crystal & symmetry & system & theory & remark & result \\
\hline
4H-silicon carbide & - & Mg_Si defect, 4H polytype, charge -2, C3v symmetry, local vibrational mode: the 2nd highest of 4, mostly of atoms other than the defect's Mg, 2-fold degenerate, in a phonon gap & DFT-r2SCAN & - & fraction of the mode's kinetic energy on a C atom 2.08 Å from the defect's Mg atom (largest fraction among 3 such atoms) 0.25; fraction of the mode's kinetic energy on a C atom 2.09 Å from the defect's Mg atom 0.13; 2nd largest fractional contribution to the mode kinetic energy among the 3 C neighbours 2.08 Å away from the Mg of the defect 0.11; fraction of the mode's kinetic energy on a C atom 2.08 Å from the defect's Mg atom (3rd largest fraction among 3 such atoms) 0.08; fraction of the mode's kinetic energy localized on the defect's Mg atom 0.04 \\
c-silicon & - & N_i–Bi_Si, charge +1, Cs symmetry, local vibrational mode: the 2nd highest of 3 & DFT-r2SCAN & - & fraction of the mode's kinetic energy localized on the defect's N atom 0.71; fraction of the mode's kinetic energy on a Si atom 1.73 Å from the defect's N atom 0.17; fraction of the mode's kinetic energy on a Si atom 1.74 Å from the defect's N atom 0.11; angle of the mode eigenvector to a ⟨100⟩ axis at the defect's nitrogen atom 26 degrees \\
bixbyite indium oxide & - & H_i–C_O, charge -1, C1 symmetry, local vibrational mode: the highest of 4, mainly a stretch of C-H & DFT-r2SCAN & - & fraction of the mode's kinetic energy localized on the defect's H atom 0.93; fraction of the mode's kinetic energy localized on the defect's C atom 0.07; angle of the mode eigenvector to a ⟨111⟩ axis at the defect's hydrogen atom 3 degrees \\
alpha-quartz silica & P3221 & Hf_Si–C_Si, charge 0, C1 symmetry, local vibrational mode: the 3rd highest of 5, in a phonon gap & DFT-r2SCAN & the structure may be metastable in r2SCAN & fraction of the mode's kinetic energy localized on the defect's C atom 0.47; mode kinetic energy fraction on O at 1.42 Å from the defect's C 0.15; mode kinetic energy fraction on O at 1.39 Å from the defect's C 0.13; mode KE fraction on one nearby Si 0.03; mode kinetic energy fraction on O at 1.36 Å from the defect's C 0.03; mode kinetic energy fraction on O at 1.40 Å from the defect's C 0.02 \\
cubic yttrium oxide & - & H_i defect, charge +1, C1 symmetry, local vibrational mode: the highest of 3, mainly a stretch of O-H & DFT-r2SCAN & - & fraction of the mode's kinetic energy localized on the defect's H atom 0.94; mode kinetic energy fraction on O at 0.99 Å from the defect's H 0.06; angle of the mode eigenvector to a ⟨111⟩ axis at the defect's hydrogen atom 10 degrees \\
monoclinic hafnium oxide & - & C_O–C_O, charge +2, at a 3-fold site of O, C1 symmetry, local vibrational mode: the only one, mainly a stretch of C-C & DFT-r2SCAN & - & E_kin(atom)/E_kin(mode) for the other of the two C atoms in the defect 0.50; kinetic energy distribution (KED) fraction for one of the two C atoms in the defect 0.50 \\
wurtzite gallium nitride & - & Li_Ga–Ge_Ga, charge -1, Cs symmetry, local vibrational mode: the 8th highest of 8, in a phonon gap & DFT-r2SCAN & - & fraction of the mode's kinetic energy localized on the defect's Li atom 0.32; mode kinetic energy fraction on N at 2.02 Å from the defect's Li 0.19; fraction of the mode's kinetic energy on an N atom 2.01 Å from the defect's Li (larger fraction of 2 such atoms) 0.08; mode KE fraction on one nearby Ga 0.07; fraction of the mode's kinetic energy on an N atom 2.01 Å from the defect's Li (smaller fraction of 2 such atoms) 0.05; tilt of the defect Li atom's oscillation direction away from the c-axis 24 degrees \\
magnesium oxide & Fm-3m & Na_Mg–N_O, charge +3, C1 symmetry, local vibrational mode: the 3rd highest of 3, mainly a stretch of Mg-N & DFT-r2SCAN & may lie within the host's longitudinal optical band & fraction of the mode's kinetic energy on a Mg atom 1.96 Å from the defect's N atom 0.27; fractional contribution of a nearby oxygen atom to the kinetic energy of the mode (greater of 2 such contributions) 0.24; fraction of the mode's kinetic energy localized on the defect's N atom 0.21; modal KE fraction (nearby O, lower value of 2) 0.08; angle of the mode eigenvector to a ⟨111⟩ axis at the defect's nitrogen atom 5 degrees \\
zinc-blende SiGe & F-43m & interstitial Si, an ordered alloy, charge 0, C1 symmetry, local vibrational mode: the 4th highest of 4, mostly of atoms other than the defect's Si, in a phonon gap & DFT-r2SCAN & - & E_kin(atom)/E_kin(mode) for one Si at 2.50 Å from the defect Si 0.35; fraction of the mode's kinetic energy on a Ge atom 2.55 Å from the defect's Si atom 0.27; fractional contribution of a nearby germanium atom to the kinetic energy of the mode (greater of 2 such contributions) 0.06; modal KE fraction (nearby Ge, lower value of 2) 0.06; E_kin(atom)/E_kin(mode) for one Si at 2.35 Å from the defect Si 0.04; fraction of the mode's kinetic energy localized on the defect's Si atom 0.02 \\
HZO & Pc & Sr_Hf–C_O, polar orthorhombic phase, Hf and Zr in alternate (001) planes, charge +4, at a 3-fold site of O, C1 symmetry, local vibrational mode: the 3rd highest of 5, mostly of atoms other than the defect's C & DFT-r2SCAN & the structure changed as it relaxed & mode kinetic energy fraction on O at 1.29 Å from the defect's C 0.36; mode kinetic energy fraction on O at 1.28 Å from the defect's C 0.35; mode kinetic energy fraction on O at 1.27 Å from the defect's C 0.28 \\
beta-gallium oxide & - & V_Ga–N_O, charge +4, at a 4-fold site of Ga and a 4-fold site of O, C1 but nearly Cs symmetry, local vibrational mode: the 3rd highest of 3, mostly of atoms other than the defect's N & DFT-r2SCAN & - & fraction of the mode's kinetic energy on an O atom 1.26 Å from the defect's N (larger fraction of 2 such atoms) 0.36; fraction of the mode's kinetic energy on an O atom 1.26 Å from the defect's N (smaller fraction of 2 such atoms) 0.36; mode kinetic energy fraction on O at 1.24 Å from the defect's N 0.27 \\
zincblende gallium arsenide & - & H_i–B_Ga, charge 0, C3v symmetry, local vibrational mode: the highest of 4, mainly a stretch of B-H & DFT-r2SCAN & - & fraction of the mode's kinetic energy localized on the defect's H atom 0.93; fraction of the mode's kinetic energy localized on the defect's B atom 0.07; angle of the mode eigenvector to a ⟨111⟩ axis at the defect's hydrogen atom 0 degrees \\
β-silicon nitride & - & Ti_Si–C_Si, charge 0, Cs symmetry, local vibrational mode: the 2nd highest of 2, mostly of atoms other than the defect's C, in a phonon gap & DFT-r2SCAN & may lie within the host's longitudinal optical band & mode kinetic energy fraction on N at 1.55 Å from the defect's C 0.23; mode kinetic energy fraction on N at 1.56 Å from the defect's C 0.17; mode kinetic energy fraction on N at 1.47 Å from the defect's C 0.07; mode kinetic energy fraction on N at 1.52 Å from the defect's C 0.07; mode KE fraction on one nearby Si 0.07; fraction of the mode's kinetic energy localized on the defect's C atom 0.03 \\
2H-tungsten disulfide & - & H_i–C_S, 2H polytype, at the measured lattice, charge -1, C3v symmetry, local vibrational mode: the 2nd highest of 4, a bend or wag of H across its bond to C, 2-fold degenerate & DFT-r2SCAN & - & fraction of the mode's kinetic energy localized on the defect's H atom 0.89; fraction of the mode's kinetic energy localized on the defect's C atom 0.11 \\
α-alumina & R-3c & H_i–Si_Al, charge 0, C1 symmetry, local vibrational mode: the highest of 3, mainly a stretch of Si-H & DFT-r2SCAN & the structure may be metastable in r2SCAN & fraction of the mode's kinetic energy localized on the defect's H atom 0.97; fraction of the mode's kinetic energy localized on the defect's Si atom 0.03; tilt of the defect H atom's oscillation direction away from the c-axis 41 degrees \\